Calculated properties

According to r²SCAN, H in an interstitial position in carbon [Fd-3m] (charge -1, D3d symmetry) has an interatomic distance d_H–C from the defect H, averaged over 2 adjacent C atoms of 1.161 angstrom and a net μ_spin of 0 μB.